Computed values

[harmonic transition-state theory on RPBE//rev-vdW-DF2] fragmentation of adsorbed SiBr3N(CH3)2 into N(CH3)2 and SiBr3 adspecies on Si-terminated TiSi2(111), Strukturbericht C54 (remark: a lower path, on which other bonds change too, may exist; only an estimate, as no saddle converged; further bonds break past the saddle): log10 of the reverse rate constant in s⁻¹ at 300 °C, per site at unit coverages = -1.7, log10 of the reaction probability per incident gas molecule at 300 °C = -20.9
[harmonic transition-state theory on RPBE//rev-vdW-DF2] reaction Ni(Me-amd)* → Ni* + Me-amd* on Al/Ni-terminated NiAl(110) precovered with 4.3 CN per nm², 0.94 nm² cell, Me-amd: N,N'-dimethylacetamidinate (remark: the layer rearranges into a higher form than its reference, and a lower one may exist; the saddle has no imaginary mode on a rigid slab; the search may have missed a lower arrangement of the layer): log10 of the reverse rate constant in s⁻¹ at 300 °C, per site at unit coverages = 5.5
[harmonic transition-state theory on rev-vdW-DF2] the reaction Ta(CH3O)4* → Ta(CH3O)3* + CH3O* on Si-terminated TaSi2(10-12) (remark: this method missed its lab check on barriers; the surface itself rearranges): log10 of the reverse rate constant in s⁻¹ at 300 °C, per site at unit coverages = 5.2
[harmonic transition-state theory on RPBE//rev-vdW-DF2] Si2H6* → SiH3SiH2* + H* on Ru(0001) precovered with 11.8 O/nm², in-plane cell area 1.02 nm²: log10 of the reverse rate constant in s⁻¹ at 300 °C, per site at unit coverages = 8.0
[harmonic transition-state theory on RPBE//rev-vdW-DF2] H2O* + O* → 2 OH* on the Mo(111) surface: log10 of the reverse rate constant in s⁻¹ at 300 °C, per site at unit coverages = 8.9
[harmonic transition-state theory on RPBE//rev-vdW-DF2] H loss from adsorbed C2H6 to give C2H5* and H* on β-Mo2N(001) with Mo/N termination: log10 of the reverse rate constant in s⁻¹ at 300 °C, per site at unit coverages = 6.7, log10 of the reaction probability per incident gas molecule at 300 °C = -12.4
[harmonic transition-state theory on r²SCAN+rVV10//rev-vdW-DF2] surface reaction WO2Cl2(ads) + Al(ads) → WO2Cl(ads) + AlCl(ads) on W(110) (remark: the same calculation in rev-vdW-DF2 missed its lab check on barriers; the barrier may be too low, as DFT didn't follow the whole path): log10 of the reverse rate constant in s⁻¹ at 300 °C, per site at unit coverages = 3.8
[harmonic transition-state theory on rev-vdW-DF2] surface step Al(CH3)3Br* + ScBr2* → Al(CH3)2Br* + Sc(CH3)Br2* on the Al/Sc-terminated (111) face of Al3Sc (remark: this method missed its lab check on barriers; the saddle is only one stage's, and another may be higher; DFT didn't follow the whole path): log10 of the reverse rate constant in s⁻¹ at 300 °C, per site at unit coverages = 5.8
[harmonic transition-state theory on RPBE//rev-vdW-DF2] the reaction TiCpCl2* + AlH(CH3)2Cl* → TiHCpCl2* + Al(CH3)2Cl* on Al-terminated Al3Ti(110) (remark: an adsorbate has partly split; a much lower path may exist): log10 of the reverse rate constant in s⁻¹ at 300 °C, per site at unit coverages = 2.2
[harmonic transition-state theory on RPBE//rev-vdW-DF2] reaction of Ti(N(CH3)2)2Cl2* with AlI2* to give Ti(N(CH3)2)2Cl* and AlClI2* on Al-terminated γ-TiAl(110): log10 of the reverse rate constant in s⁻¹ at 300 °C, per site at unit coverages = 7.2
[harmonic transition-state theory on RPBE//rev-vdW-DF2] splitting of adsorbed MoOBr2 into adsorbed MoOBr and one bromine adatom on the silicon-terminated (10-11) plane of hexagonal MoSi2 (remark: the surface itself rearranges): log10 of the reverse rate constant in s⁻¹ at 300 °C, per site at unit coverages = 6.7
[harmonic transition-state theory on optB88-vdW//rev-vdW-DF2] decomposition of chemisorbed or physisorbed AlFI3 to surface-bound AlFI2 and I on Al/Ir-terminated IrAl(110) (remark: the same calculation in rev-vdW-DF2 missed its lab check on barriers; the saddle has no imaginary mode on a rigid slab; the barrier may be too low, as DFT didn't follow the whole path): log10 of the reverse rate constant in s⁻¹ at 300 °C, per site at unit coverages = 7.4